Task: estimate the HSE06 (partly with r2SCAN force constants) + T-matrix and Boltzmann transport result for substitutional germanium on the carbon site in 4H-SiC (polytype 4H, site C_h, q = +1, unpaired electrons: 1, N_def = 1E20 cm^-3, carrier scattering excluded, direction-averaged) (remark: the same calculation in r2SCAN missed its lab check on dopants that give free carriers; leaves out scattering by the defect's spin or reorientation; rough, as its electronic state depends on the k-points; the force constants are rough).
Answer: phonon thermal conductivity at 300 K with the defect's mass mismatch but unchanged force constants 213 W m⁻¹ K⁻¹

Q: What does r2SCAN + T-matrix and Boltzmann transport give for substitutional gold on the indium site in rhombohedral ZnInGaO4 in R3m (orientationally averaged, ordered configuration, 1×10²⁰ cm⁻³ defects in the +2 charge state, without scattering by free carriers) (remark: this method missed its lab check on dopants that give free carriers; the change in the bonds probably reaches beyond the atoms calculated; the real, disordered material conducts heat much less well)?
A: The phonon thermal conductivity at 300 K with the defect's mass mismatch but unchanged force constants is 22.3 W m⁻¹ K⁻¹.

Q: What does PBEsol (partly with r2SCAN force constants) + T-matrix and Boltzmann transport give for substitutional gallium on the germanium site in tetragonal GeO2 (q = -1, defect density 1×10²⁰ cm⁻³, without phonon-carrier scattering) (remark: the same calculation in r2SCAN missed its lab check on dopants that give free carriers; the defect's scattering is probably a little low)?
A: The in-plane (⊥ c) lattice thermal conductivity at 300 K is 35.8 W m⁻¹ K⁻¹ and the κph(300 K) along c is 58.2 W m⁻¹ K⁻¹.

Task: estimate the r2SCAN + T-matrix and Boltzmann transport result for substitutional phosphorus on the aluminum site in α-Al2O3 in R-3c (1×10²⁰ cm⁻³ defects in the -2 charge state, P displaced from the lattice site on relaxation, without phonon–carrier scattering) (remark: this method missed its lab check on dopants that give free carriers; the defect's scattering is probably a little low).
Answer: in-plane (⊥ c) lattice thermal conductivity at 300 K 26.8 W m⁻¹ K⁻¹ and κph(300 K) along c 27.3 W m⁻¹ K⁻¹

Task: estimate the r2SCAN + T-matrix and Boltzmann transport result for As on In's site in wurtzite InN in P63mc (charge +2, no free-carrier scattering, averaged over directions) (remark: this method missed its lab check on dopants that give free carriers; the defect's scattering is probably a little low).
Answer: phononic thermal conductivity at 300 K with 1 × 10¹⁷ defects per cubic centimeter 118 W m⁻¹ K⁻¹, lattice thermal conductivity κL (300 K, 1e18 defects/cm³) 115 W m⁻¹ K⁻¹, lattice heat conductivity for 1 × 10¹⁹ defects per cubic centimeter at 300 K 101 W m⁻¹ K⁻¹, phonon thermal conductivity at 300 K and a defect density of 1 × 10²⁰ cm⁻³ 63.1 W m⁻¹ K⁻¹ and phonon thermal conductivity at 300 K and a defect density of 1 × 10²¹ cm⁻³ 26.9 W m⁻¹ K⁻¹

Q: What does r2SCAN + T-matrix and Boltzmann transport give for substitutional lead on the magnesium site in MgO (neutral charge state, defect density 1×10²⁰ cm⁻³) (remark: this method missed its lab check)?
A: The phonon thermal conductivity at 300 K with the defect's mass mismatch but unchanged force constants is 41.3 W m⁻¹ K⁻¹ and the κ_lat at 300 K with the defect modeled as a pure force-constant perturbation is 39.2 W m⁻¹ K⁻¹.

Task: estimate the PBEsol (partly with r2SCAN force constants) + T-matrix and Boltzmann transport result for As on N's site in wurtzite GaN in P63mc (charge +1, 1 unpaired electron, no free-carrier scattering, 1e20 defects/cm³, averaged over directions) (remark: the same calculation in r2SCAN missed its lab check on dopants that give free carriers; the defect's scattering is probably a little low; leaves out scattering by the defect's spin or reorientation; rough, as its electronic state depends on the k-points; sensitive to a small gap between the defect's levels).
Answer: κ_lat at 300 K with the defect modeled as a pure force-constant perturbation 102 W m⁻¹ K⁻¹

Q: What does r2SCAN + T-matrix and Boltzmann transport give for interstitial Cl in wurtzite AlN in P63mc (charge +1, no free-carrier scattering, averaged over directions) (remark: this method missed its lab check on dopants that give free carriers; the defect's scattering is probably a little low)?
A: The phononic thermal conductivity at 300 K with 1 × 10¹⁷ defects per cubic centimeter is 343 W m⁻¹ K⁻¹, the lattice thermal conductivity κL (300 K, 1e18 defects/cm³) is 334 W m⁻¹ K⁻¹, the lattice heat conductivity for 1 × 10¹⁹ defects per cubic centimeter at 300 K is 275 W m⁻¹ K⁻¹, the phonon thermal conductivity at 300 K and a defect density of 1 × 10²⁰ cm⁻³ is 137 W m⁻¹ K⁻¹ and the phonon thermal conductivity at 300 K and a defect density of 1 × 10²¹ cm⁻³ is 45.9 W m⁻¹ K⁻¹.

Task: estimate the HSE06 (partly with r2SCAN force constants) + T-matrix and Boltzmann transport result for lanthanum at a substitutional site in diamond (C) (charge state -1, free-carrier scattering neglected) (remark: the same calculation in r2SCAN missed its lab check on dopants that give free carriers; from a small supercell, whose images affect the defect strongly).
Answer: phononic thermal conductivity at 300 K with 1 × 10¹⁷ defects per cubic centimeter 2590 W m⁻¹ K⁻¹, lattice thermal conductivity κL (300 K, 1e18 defects/cm³) 2400 W m⁻¹ K⁻¹, lattice heat conductivity for 1 × 10¹⁹ defects per cubic centimeter at 300 K 1490 W m⁻¹ K⁻¹ and phonon thermal conductivity at 300 K and a defect density of 1 × 10²⁰ cm⁻³ 414 W m⁻¹ K⁻¹

Task: estimate the PBEsol (partly with r2SCAN force constants) + T-matrix and Boltzmann transport result for substitutional indium on the silicon site in β-Si3N4 (defect charge -3, off-center In resembling an interstitial next to a vacancy, scattering by free carriers excluded, 1e20 defects per cm³, mean over crystal directions) (remark: the same calculation in r2SCAN missed its lab check on dopants that give free carriers; the defect's scattering is probably a little low; this method makes the pure crystal's conductivity far too high).
Answer: κ_lat at 300 K with boundary scattering (L = 20 nm) 14.1 W m⁻¹ K⁻¹, κ_lat at 300 K with boundary scattering (L = 100 nm) 23.5 W m⁻¹ K⁻¹ and κ_lat at 300 K with boundary scattering (L = 1000 nm) 34.2 W m⁻¹ K⁻¹

Q: What does r2SCAN + T-matrix and Boltzmann transport give for substitutional carbon on the zinc site in ZnO (+2 charge state, C relaxed off-center, excluding scattering by free carriers, orientationally averaged) (remark: this method missed its lab check on dopants that give free carriers; the defect's scattering is probably a little low; rough, as an atom is too loosely held to be harmonic)?
A: The phononic thermal conductivity at 300 K with 1 × 10¹⁷ defects per cubic centimeter is 47.8 W m⁻¹ K⁻¹, the lattice thermal conductivity κL (300 K, 1e18 defects/cm³) is 45.4 W m⁻¹ K⁻¹, the lattice heat conductivity for 1 × 10¹⁹ defects per cubic centimeter at 300 K is 34.5 W m⁻¹ K⁻¹, the phonon thermal conductivity at 300 K and a defect density of 1 × 10²⁰ cm⁻³ is 15.9 W m⁻¹ K⁻¹ and the phonon thermal conductivity at 300 K and a defect density of 1 × 10²¹ cm⁻³ is 4.68 W m⁻¹ K⁻¹.